Relaxed structures from a DFT study of interstitial H in amorphous In-Ge oxide (In:Ge = 5:1)

They can include metastable forms and reference structures, such as a clean host or a free molecule. Learned potentials proposed many of the starting structures, and made any amorphous part.

A periodic cell (Ge10HIn50O95, charge -1), relaxed in HSE06:
156
Lattice="12.6658 0 0 0 12.6658 0 0 0 12.6658" pbc="T T T"
O 0.097 0.714 0.087
Ge 8.288 4.994 0.068
O 9.172 6.486 0.121
Ge 8.763 9.866 0.141
In 3.236 2.287 0.166
O 3.546 5.254 0.151
O 7.091 9.392 0.17
O 8.754 11.608 0.394
O 10.036 1.343 0.504
O 4.757 8.033 0.493
In 10.815 12.074 0.542
O 2.905 0.185 0.605
O 6.619 5.283 0.684
In 0.272 8.74 0.826
In 11.737 2.323 1.044
O 11.623 7.001 1.025
O 2.437 9.557 1.041
O 8.722 3.7 1.166
O 6.364 12.379 1.19
O 9.8 9.294 1.394
O 12.263 10.849 1.407
O 4.786 2.168 1.501
In 6.734 2.752 1.503
O 2.17 3.401 1.543
Ge 2.98 4.988 1.801
In 1.103 12.355 1.75
In 6.097 8.981 1.923
In 9.671 7.303 2.03
In 4.552 0.194 2.159
O 1.729 6.083 2.327
In 12.318 5.59 2.373
O 12.295 3.582 2.497
Ge 2.972 9.873 2.647
O 4.591 10.551 2.576
In 8.006 12.105 2.563
O 7.761 1.489 2.829
O 7.643 7.474 2.755
O 12.497 0.997 2.872
In 6.223 5.792 2.922
O 0.231 8.658 2.912
O 10.086 11.874 2.899
O 4.23 4.804 2.99
O 10.246 5.549 3.028
O 5.007 7.54 2.999
O 1.843 11.065 3.209
O 2.729 0.956 3.304
In 1.289 2.525 3.317
In 9.086 3.831 3.309
O 6.984 3.923 3.285
In 11.324 10.039 3.304
O 7.146 10.242 3.422
O 10.201 8.265 3.928
O 2.993 8.78 3.988
O 5.47 0.123 4.108
In 1.336 7.405 4.203
In 10.897 0.543 4.384
O 9.919 2.425 4.527
O 12.603 5.924 4.48
In 8.272 8.798 4.462
In 6.89 1.661 4.705
Ge 4.458 7.482 4.67
In 5.355 10.793 4.797
O 12.024 11.197 4.897
O 1.952 3.423 4.988
O 5.659 6.054 5.025
In 10.638 6.182 5.112
O 3.085 6.483 5.101
O 8.278 12.626 5.086
In 3.584 0.836 5.211
O 4.903 2.501 5.233
In 3.887 4.445 5.228
O 8.805 5.009 5.205
In 1.563 10.569 5.273
O 3.499 11.426 5.511
O 5.174 8.784 5.586
O 0.972 8.665 5.853
O 9.37 10.181 5.961
O 7.916 7.76 6.181
O 11.327 0.816 6.436
In 9.435 3.33 6.444
O 6.691 10.679 6.444
Ge 8.25 11.488 6.395
O 7.429 2.512 6.524
O 11.307 4.358 6.53
In 7.192 5.698 6.466
In 0.803 4.31 6.608
H 2.564 4.815 6.882
O 10.812 7.251 6.869
O 1.085 11.492 6.999
O 5.023 4.451 7.136
In 11.697 11.561 7.062
O 3.376 1.363 7.294
In 5.292 2.377 7.374
In 6.375 8.707 7.386
In 9.656 8.715 7.545
In 1.315 7.654 7.586
O 6.158 0.403 7.745
O 8.645 5.071 7.899
O 0.383 5.925 7.935
O 3.384 7.634 7.947
O 8.885 12.126 7.916
O 0.928 2.645 8.01
O 6.291 6.704 8.177
In 1.973 0.143 8.256
O 9.663 2.353 8.274
In 10.956 5.664 8.284
In 11.662 1.957 8.383
In 7.916 1.326 8.482
In 4.381 5.879 8.537
O 8.059 9.21 8.633
O 10.933 10.229 8.559
O 12.519 0.02 8.958
O 5.411 9.585 9.066
O 3.315 11.417 9.099
In 5.428 11.743 9.11
O 6.3 2.56 9.245
O 1.232 8.991 9.167
In 3.335 9.205 9.351
O 11.438 4.002 9.457
O 2.842 4.967 9.54
In 2.225 3.007 9.623
In 7.901 5.861 9.65
O 9.913 6.777 9.757
In 9.335 11.326 9.877
In 12.42 10.056 10.137
O 1.834 1.031 10.347
O 7.222 11.253 10.37
O 8.535 0.829 10.523
O 5.733 4.861 10.478
In 7.065 9.138 10.498
O 11.678 1.807 10.599
Ge 0.008 0.309 10.833
Ge 5.707 3.126 10.762
O 3.736 7.33 10.848
O 3.985 2.726 10.974
Ge 12.226 4.165 10.989
O 6.973 7.168 10.962
O 4.989 12.655 10.974
O 8.499 4.294 11.132
O 12.565 5.905 11.079
O 0.972 11.443 11.139
O 11.091 11.792 11.061
In 2.064 5.892 11.243
O 9.191 9.531 11.154
In 9.677 2.379 11.338
O 3.498 9.91 11.34
In 3.033 11.973 11.253
O 1.223 3.699 11.362
In 10.878 7.091 11.574
O 11.882 8.874 11.696
In 6.886 0.075 11.876
O 6.638 2.349 12.046
In 5.326 6.338 11.968
O 11.118 3.805 12.297
Ge 3.27 8.498 12.343
O 1.744 7.605 12.412

A periodic cell (Ge10HIn50O95, charge -1), relaxed in r2SCAN:
156
Lattice="12.6658 0 0 0 12.6658 0 0 0 12.6658" pbc="T T T"
Ge 8.261 5.022 0.007
O 9.164 6.518 0.047
O 0.035 0.735 0.133
In 3.057 2.386 0.117
Ge 8.701 9.886 0.098
O 3.524 5.27 0.211
O 7.032 9.39 0.161
O 8.651 11.636 0.329
O 9.921 1.363 0.382
O 2.862 0.237 0.598
O 4.711 8.059 0.554
In 10.732 12.1 0.552
O 6.595 5.307 0.687
In 0.246 8.819 0.857
In 11.552 2.322 1.115
O 8.672 3.725 1.126
O 11.596 7.085 1.06
O 2.414 9.691 1.069
O 6.257 12.348 1.157
O 4.708 2.235 1.411
O 9.749 9.357 1.371
O 12.22 10.86 1.404
In 6.668 2.823 1.489
O 2.124 3.446 1.652
In 1.08 12.342 1.706
Ge 2.938 5.021 1.86
In 9.589 7.357 1.948
In 6.033 9.009 1.949
In 4.498 0.275 2.15
In 12.264 5.598 2.336
O 1.689 6.135 2.367
O 12.245 3.588 2.526
In 7.915 12.107 2.522
O 4.544 10.556 2.648
O 7.587 7.51 2.74
Ge 2.914 9.898 2.718
O 7.649 1.493 2.821
O 10.025 11.876 2.764
O 12.504 0.977 2.885
O 10.166 5.621 2.94
In 6.198 5.837 2.942
O 4.228 4.801 3.002
O 4.94 7.535 3.049
O 0.192 8.711 2.962
In 9.074 3.873 3.253
O 6.979 3.98 3.318
In 11.255 10.061 3.278
O 1.783 11.112 3.269
O 2.744 1.016 3.366
In 1.246 2.531 3.359
O 7.098 10.243 3.442
O 10.133 8.295 3.899
O 2.914 8.75 4.025
O 5.447 0.091 4.132
O 10.06 2.359 4.202
In 1.239 7.396 4.25
In 10.884 0.459 4.302
O 12.484 5.902 4.467
In 8.196 8.795 4.506
Ge 4.36 7.432 4.721
In 6.917 1.571 4.773
In 5.325 10.746 4.833
O 11.824 11.255 4.928
O 2.012 3.491 5.019
In 10.532 6.4 4.998
O 8.301 12.474 5.009
O 5.539 5.998 5.09
In 3.623 0.766 5.241
In 4.001 4.421 5.163
O 2.961 6.442 5.201
O 5.003 2.484 5.303
O 9.084 4.84 5.257
In 1.477 10.61 5.324
O 5.135 8.736 5.603
O 3.462 11.347 5.562
O 0.866 8.715 5.879
O 7.893 7.559 6.09
O 9.302 10.042 6.073
In 9.78 2.951 6.223
O 11.064 1 6.439
Ge 8.232 11.424 6.405
O 7.883 2.249 6.478
In 7.372 5.489 6.466
O 6.666 10.618 6.53
In 0.932 4.144 6.633
H 6.357 4.067 6.779
O 11.499 3.847 6.869
O 10.91 7.229 6.854
O 0.909 11.733 6.899
In 11.514 11.736 7.146
O 3.421 1.199 7.274
O 3.833 4.204 7.314
In 6.321 8.489 7.365
In 5.115 2.459 7.453
O 0.504 5.84 7.649
In 1.355 7.652 7.555
O 6.154 0.493 7.67
In 9.75 8.631 7.721
O 8.925 12.128 7.886
O 1.117 2.514 8.017
O 8.879 5.227 7.974
O 3.407 7.626 7.954
O 6.21 6.492 8.131
In 11.018 5.57 8.225
In 1.895 0.204 8.271
In 7.923 1.386 8.463
In 11.714 2.166 8.462
In 4.304 5.816 8.635
O 10.879 10.271 8.617
O 7.989 8.595 8.703
O 9.68 2.426 8.844
O 12.408 0.12 8.98
O 5.387 9.556 8.987
In 5.381 11.746 8.959
O 3.249 11.403 9.054
O 6.291 2.674 9.196
O 1.201 8.964 9.168
In 3.322 9.203 9.37
O 11.85 4.125 9.498
O 2.614 5.098 9.608
In 8.037 6.179 9.571
In 2.271 3.072 9.667
O 10.179 6.918 9.698
In 9.312 11.456 9.953
In 12.397 10.068 10.152
O 7.165 11.228 10.227
O 1.817 1.039 10.368
O 8.435 0.761 10.543
O 5.493 4.898 10.487
In 6.967 9.168 10.488
O 11.811 1.958 10.7
Ge 5.679 3.172 10.749
O 4.982 0.014 10.853
Ge 0.006 0.357 10.884
O 3.974 2.674 10.927
O 3.72 7.407 10.891
O 8.439 4.403 11.041
O 6.94 7.189 10.991
In 9.623 2.441 11.122
O 9.14 9.588 11.103
O 0.957 11.457 11.145
O 11.085 11.872 11.09
Ge 12.337 4.009 11.165
In 3.037 12.028 11.225
O 12.659 5.771 11.402
In 2.073 5.961 11.38
O 3.55 9.98 11.355
O 1.356 3.549 11.575
In 10.987 7.034 11.601
O 11.858 8.901 11.715
In 6.823 0.077 11.837
O 6.639 2.4 12.01
In 5.3 6.371 11.999
O 11.037 3.829 12.334
Ge 3.259 8.598 12.386
O 1.73 7.713 12.468

A periodic cell (Ge10HIn50O95, charge -1), relaxed in HSE06:
156
Lattice="12.6658 0 0 0 12.6658 0 0 0 12.6658" pbc="T T T"
Ge 8.25 5.017 0.008
O 9.175 6.496 0.049
O 0.046 0.712 0.119
Ge 8.703 9.9 0.099
In 3.128 2.349 0.165
O 3.524 5.305 0.22
O 7.046 9.393 0.164
O 9.965 1.376 0.385
O 8.672 11.638 0.356
O 4.715 8.086 0.545
In 10.74 12.11 0.541
O 2.869 0.224 0.608
O 6.599 5.341 0.679
In 0.24 8.811 0.854
In 11.611 2.329 1.067
O 8.654 3.722 1.126
O 11.596 7.081 1.057
O 2.412 9.69 1.069
O 6.278 12.346 1.17
O 9.755 9.34 1.348
O 12.212 10.867 1.397
O 4.745 2.193 1.46
In 6.687 2.805 1.516
O 2.178 3.432 1.646
In 1.078 12.333 1.704
Ge 2.943 5.027 1.856
In 9.583 7.355 1.938
In 6.041 9.014 1.943
In 4.518 0.24 2.176
In 12.256 5.599 2.337
O 1.679 6.109 2.369
O 12.302 3.59 2.472
In 7.926 12.105 2.547
O 4.541 10.558 2.644
O 7.594 7.512 2.733
Ge 2.915 9.902 2.711
O 10.029 11.873 2.787
O 12.545 0.988 2.878
O 7.625 1.478 2.864
O 10.161 5.625 2.929
In 6.2 5.844 2.937
O 0.189 8.717 2.95
O 4.226 4.814 3.001
O 4.966 7.546 3.047
In 9.078 3.884 3.25
O 6.998 4.005 3.296
In 11.259 10.058 3.273
O 1.787 11.112 3.263
O 2.762 1.025 3.381
In 1.28 2.543 3.353
O 7.093 10.234 3.444
O 10.12 8.306 3.891
O 2.92 8.732 3.984
O 5.435 0.068 4.155
O 10.09 2.36 4.151
In 1.246 7.401 4.233
In 10.936 0.461 4.269
O 12.463 5.947 4.439
In 8.188 8.787 4.495
Ge 4.365 7.424 4.706
In 6.906 1.538 4.814
In 5.316 10.725 4.845
O 11.847 11.243 4.914
O 1.997 3.516 5.026
In 10.528 6.418 4.984
O 8.242 12.451 5.03
O 5.529 5.997 5.072
In 3.625 0.744 5.239
In 4.011 4.423 5.162
O 2.963 6.448 5.184
O 5.009 2.469 5.327
O 9.121 4.835 5.259
In 1.469 10.611 5.319
O 3.45 11.331 5.54
O 5.112 8.726 5.611
O 0.907 8.709 5.872
O 7.856 7.553 6.065
O 9.273 10.042 6.075
In 9.813 2.919 6.161
O 11.047 0.971 6.387
Ge 8.205 11.414 6.426
O 7.929 2.226 6.48
In 7.394 5.487 6.473
O 6.642 10.609 6.544
In 0.934 4.126 6.662
H 6.396 4.06 6.711
O 11.498 3.806 6.892
O 10.859 7.226 6.852
O 0.918 11.738 6.896
In 11.538 11.755 7.139
O 3.385 1.196 7.25
O 3.87 4.211 7.302
In 6.316 8.477 7.364
In 5.072 2.439 7.468
In 1.368 7.644 7.548
O 0.48 5.851 7.606
O 6.134 0.504 7.715
In 9.752 8.667 7.707
O 8.877 12.121 7.91
O 8.877 5.235 7.989
O 3.397 7.606 7.988
O 1.12 2.545 8.06
O 6.209 6.49 8.133
In 10.999 5.576 8.216
In 1.896 0.197 8.276
In 7.91 1.41 8.47
In 11.708 2.195 8.491
In 4.311 5.802 8.635
O 10.899 10.287 8.591
O 7.996 8.602 8.684
O 9.68 2.387 8.901
O 12.399 0.158 8.954
O 5.388 9.552 8.993
In 5.382 11.738 8.99
O 1.203 8.967 9.142
O 3.256 11.405 9.053
O 6.251 2.686 9.199
In 3.322 9.2 9.37
O 11.825 4.145 9.504
O 2.628 5.083 9.623
In 8.05 6.18 9.581
In 2.245 3.069 9.731
O 10.177 6.901 9.717
In 9.29 11.493 9.967
In 12.394 10.047 10.132
O 7.148 11.228 10.255
O 1.813 1.025 10.358
O 5.473 4.905 10.506
In 6.991 9.17 10.471
O 8.398 0.77 10.571
O 11.819 1.959 10.706
Ge 5.665 3.186 10.76
Ge 12.658 0.356 10.862
O 3.713 7.414 10.911
O 4.961 12.662 10.876
O 3.963 2.682 10.966
O 6.94 7.199 10.973
In 9.63 2.431 11.13
O 8.422 4.393 11.051
O 9.138 9.628 11.1
O 0.935 11.459 11.087
O 11.071 11.891 11.074
Ge 12.328 4.053 11.16
In 3.014 12.019 11.222
O 3.497 9.975 11.346
O 0 5.801 11.382
In 2.082 5.967 11.383
O 1.322 3.567 11.588
In 10.987 7.037 11.606
O 11.87 8.896 11.703
In 6.796 0.083 11.85
O 6.596 2.408 12.029
In 5.307 6.395 11.998
O 11.039 3.835 12.319
Ge 3.252 8.598 12.389
O 1.732 7.71 12.483

A periodic cell (Ge10HIn50O95, charge -1), relaxed in r2SCAN:
156
Lattice="12.6658 0 0 0 12.6658 0 0 0 12.6658" pbc="T T T"
Ge 8.27 5.072 0.038
In 3.254 2.288 0.063
O 3.524 5.244 0.105
O 9.16 6.571 0.074
O 0.152 0.77 0.169
O 7.124 9.328 0.181
Ge 8.796 9.823 0.156
O 4.737 8.057 0.443
O 8.763 11.575 0.42
O 2.921 0.165 0.564
O 10.119 1.301 0.677
O 6.594 5.33 0.666
In 10.835 12.024 0.671
In 0.253 8.748 0.816
O 11.634 6.996 0.98
In 11.785 2.381 1.105
O 2.395 9.536 1.067
O 8.759 3.84 1.197
O 4.917 2.043 1.273
O 6.314 12.024 1.303
O 9.869 9.31 1.413
O 2.198 3.357 1.521
O 12.336 10.847 1.506
In 6.823 2.711 1.559
Ge 2.991 4.962 1.762
In 1.196 12.367 1.823
In 6.072 8.952 1.918
In 9.71 7.305 2.016
In 4.554 0.136 2.098
In 12.387 5.66 2.393
O 1.793 6.074 2.372
O 12.36 3.633 2.569
O 4.563 10.432 2.619
Ge 2.935 9.779 2.695
In 8.008 12.021 2.66
O 7.685 7.445 2.773
O 12.524 1.01 2.926
O 7.698 1.382 2.891
O 4.267 4.689 2.926
In 6.27 5.752 2.863
O 0.227 8.561 2.936
O 10.336 5.588 3.043
O 4.998 7.43 2.952
O 10.128 11.806 2.978
O 2.718 0.924 3.186
In 1.346 2.535 3.346
O 6.976 3.865 3.322
In 9.112 3.904 3.304
O 1.863 11.008 3.309
In 11.403 10.004 3.401
O 7.165 10.162 3.461
O 10.241 8.247 3.967
O 3.027 8.639 3.999
O 5.369 0.041 4.085
In 10.916 0.602 4.347
In 1.337 7.424 4.328
O 9.916 2.452 4.475
In 8.306 8.761 4.511
O 12.657 5.885 4.581
Ge 4.441 7.388 4.64
In 6.764 1.574 4.746
In 5.387 10.685 4.76
O 1.965 3.531 5.033
O 5.661 5.931 4.979
In 3.972 4.365 5.098
O 8.784 5.078 5.126
In 10.635 6.25 5.124
O 12.077 11.115 5.068
O 8.168 12.556 5.075
In 3.444 0.606 5.175
O 3.078 6.385 5.177
O 4.705 2.302 5.331
In 1.549 10.77 5.429
O 5.288 8.644 5.51
O 3.622 11.2 5.672
O 1.01 8.812 5.925
O 1.592 0.132 6.089
O 9.436 10.199 6.061
O 7.992 7.758 6.25
O 11.113 0.758 6.394
In 9.334 3.32 6.382
In 0.565 4.242 6.393
O 11.146 4.411 6.434
In 7.229 5.746 6.392
Ge 8.207 11.445 6.419
O 7.301 2.616 6.454
O 6.664 10.623 6.466
O 10.923 7.291 6.903
In 11.249 11.459 7.025
O 4.559 4.423 7.114
In 6.308 8.689 7.402
In 5.18 2.438 7.466
In 1.269 7.63 7.592
O 6.109 0.428 7.726
O 0.442 5.809 7.736
In 9.606 8.518 7.798
O 0.74 2.662 7.862
O 8.635 5.073 7.851
O 3.354 7.688 7.895
O 8.882 12.131 7.895
O 3.341 1.738 8.123
O 6.245 6.659 8.075
In 1.876 0.253 8.155
O 9.61 2.349 8.174
In 11.576 1.799 8.337
In 10.939 5.615 8.256
In 7.856 1.364 8.494
In 4.298 5.914 8.561
O 12.528 12.324 8.598
O 7.95 9.22 8.655
O 10.779 10.153 8.67
O 3.206 11.453 9.016
O 1.161 9.063 9.083
O 5.346 9.602 9.083
In 5.363 11.77 9.095
O 6.344 2.751 9.192
In 3.273 9.23 9.328
In 2.22 3.015 9.429
O 11.335 3.949 9.419
O 2.604 5.073 9.394
In 7.757 5.778 9.584
O 9.847 6.902 9.595
In 9.316 11.354 9.923
In 12.389 10.162 10.103
O 5.509 5.034 10.223
O 1.637 1.012 10.334
O 8.659 0.724 10.367
O 7.184 11.212 10.396
O 11.618 1.649 10.492
In 7.017 9.11 10.528
Ge 5.616 3.282 10.76
O 3.668 7.362 10.805
O 3.83 2.818 10.855
Ge 12.148 4.17 10.929
Ge 0.035 0.327 11.032
O 12.428 5.932 10.966
O 6.972 7.13 10.958
O 4.975 12.656 11.003
O 8.417 4.319 11.124
In 1.978 5.87 11.195
O 9.203 9.483 11.161
O 11.117 11.79 11.157
In 2.983 12.01 11.189
O 1.15 3.719 11.28
O 3.425 9.933 11.327
O 0.953 11.421 11.253
In 9.594 2.221 11.481
In 10.801 7.203 11.473
O 11.897 8.919 11.666
H 6.915 2.327 11.855
In 5.268 6.34 11.918
In 6.837 12.473 12.021
O 11.07 3.706 12.247
Ge 3.221 8.499 12.317
O 7.535 1.788 12.447
O 1.707 7.565 12.418

A periodic cell (Ge10HIn50O95, charge -1), relaxed in HSE06:
156
Lattice="12.6658 0 0 0 12.6658 0 0 0 12.6658" pbc="T T T"
Ge 8.246 5.079 0.026
In 3.315 2.253 0.084
O 3.524 5.273 0.115
O 9.179 6.55 0.073
O 0.155 0.745 0.155
O 7.121 9.356 0.179
Ge 8.792 9.843 0.153
O 4.725 8.067 0.453
O 8.771 11.583 0.462
O 2.918 0.151 0.586
O 10.15 1.305 0.682
O 6.595 5.395 0.654
In 10.843 12.028 0.663
In 0.246 8.738 0.827
O 11.639 6.992 0.997
In 11.826 2.379 1.054
O 2.384 9.524 1.071
O 8.728 3.834 1.173
O 4.95 2 1.3
O 6.314 12.008 1.342
O 9.859 9.298 1.39
O 2.252 3.334 1.518
O 12.325 10.859 1.515
In 6.855 2.659 1.563
Ge 2.994 4.955 1.76
In 1.188 12.368 1.842
In 6.069 8.955 1.906
In 9.714 7.308 2.004
In 4.549 0.111 2.127
In 12.384 5.653 2.394
O 1.784 6.045 2.366
O 12.401 3.631 2.5
O 4.558 10.421 2.619
Ge 2.931 9.774 2.691
In 8.017 12.007 2.686
O 7.697 7.436 2.763
O 12.536 1.024 2.928
O 7.679 1.356 2.927
O 4.257 4.703 2.938
In 6.263 5.749 2.85
O 0.238 8.582 2.938
O 10.331 5.59 3.032
O 5.038 7.437 2.967
O 10.134 11.808 3.017
O 2.715 0.926 3.205
In 1.358 2.546 3.335
O 6.982 3.877 3.274
In 9.094 3.935 3.286
O 1.874 11.008 3.308
In 11.418 10.01 3.421
O 7.162 10.149 3.461
O 10.236 8.262 3.951
O 3.032 8.606 3.956
O 5.356 0.021 4.102
In 10.899 0.653 4.313
In 1.343 7.421 4.32
O 9.91 2.489 4.443
O 12.642 5.915 4.546
In 8.3 8.737 4.475
Ge 4.451 7.373 4.639
In 6.746 1.532 4.778
In 5.392 10.663 4.764
O 1.934 3.554 5.025
O 5.665 5.92 4.982
In 3.956 4.359 5.104
O 8.782 5.093 5.119
In 10.642 6.25 5.11
O 12.118 11.038 5.109
O 8.141 12.531 5.086
In 3.439 0.579 5.176
O 3.087 6.382 5.168
O 4.686 2.279 5.356
In 1.569 10.742 5.432
O 5.256 8.636 5.529
O 3.625 11.176 5.642
O 1.078 8.779 5.933
O 1.627 0.09 6.129
O 9.444 10.207 6.081
O 7.966 7.791 6.224
O 11.129 0.747 6.339
O 7.306 2.598 6.446
In 9.328 3.341 6.351
In 0.561 4.239 6.423
O 11.147 4.43 6.413
In 7.247 5.788 6.383
Ge 8.201 11.433 6.431
O 6.662 10.613 6.465
O 10.86 7.287 6.888
In 11.274 11.481 7.012
O 4.505 4.403 7.117
In 6.29 8.69 7.409
In 5.154 2.435 7.483
In 1.309 7.628 7.609
O 0.42 5.843 7.704
In 9.609 8.585 7.745
O 6.096 0.439 7.761
O 8.625 5.094 7.846
O 0.734 2.689 7.882
O 3.371 7.677 7.947
O 8.854 12.136 7.899
O 9.627 2.337 8.098
O 6.238 6.655 8.058
In 1.882 0.248 8.181
O 3.327 1.742 8.16
In 10.914 5.629 8.237
In 11.579 1.807 8.329
In 7.857 1.399 8.472
In 4.305 5.889 8.566
O 7.946 9.19 8.64
O 12.512 12.392 8.584
O 10.792 10.188 8.663
O 3.21 11.453 9.032
O 1.166 9.072 9.08
O 5.353 9.627 9.092
In 5.354 11.788 9.122
O 6.327 2.76 9.189
In 3.282 9.235 9.349
O 11.328 3.971 9.397
O 2.604 5.071 9.413
In 2.227 3.012 9.459
In 7.783 5.821 9.583
O 9.864 6.889 9.618
In 9.325 11.414 9.925
In 12.371 10.121 10.117
O 5.499 5.048 10.235
O 8.712 0.778 10.313
O 1.641 0.997 10.345
O 7.19 11.253 10.408
O 11.63 1.658 10.486
In 7.043 9.144 10.512
Ge 5.632 3.302 10.771
O 3.657 7.369 10.832
O 3.84 2.825 10.886
Ge 12.143 4.16 10.903
O 6.959 7.167 10.928
Ge 0.028 0.322 11.009
O 12.44 5.912 10.99
O 4.946 12.62 11.04
O 8.392 4.345 11.114
In 1.985 5.858 11.214
O 9.187 9.555 11.151
O 0.93 11.412 11.204
O 11.115 11.802 11.159
In 2.956 11.992 11.204
O 1.132 3.709 11.265
O 3.395 9.925 11.338
In 9.603 2.206 11.495
In 10.822 7.161 11.485
O 11.878 8.898 11.68
H 6.933 2.281 11.86
In 5.272 6.37 11.907
In 6.782 12.43 12.065
O 11.064 3.688 12.216
Ge 3.207 8.491 12.328
O 7.534 1.727 12.439
O 1.694 7.565 12.419
